| Compound | Symmetry | Method | Remark | Magnetic moment [μB per atom] |
|---|---|---|---|---|
| AuPb3 | Pm-3m | DFT-r2SCAN | - | 0.00 |
| huntite-type yttrium aluminium borate | - | DFT-r2SCAN | - | 0.00 |
| distrontium stannate | P42/ncm | DFT-HSE06 | - | 0.00 |
| Mn2Pd5Zn | Cmmm | DFT-r2SCAN | - | 1.14 |
| TiV2C | Cmmm | DFT-r2SCAN | - | 0.00 |
| K3BrCl2 | P-3m1 | optB86b-vdW | - | 0.00 |
| MgSnBi2 | I-42d | r²SCAN+rVV10 | - | 0.00 |
| ThMg | P4/nmm | DFT-PBEsol | - | 0.00 |
| FeBrCl | P63mc | r²SCAN+rVV10 | the magnetic order is undecided | 0.00 |
| Hf3Pd4Ge4 | Immm | DFT-r2SCAN | - | 0.00 |
| gallium orthoniobate | I41md | r²SCAN+U | - | 0.00 |
| Zn3Al24O40 | Cm | DFT-r2SCAN | the magnetic order is undecided | 0.03 |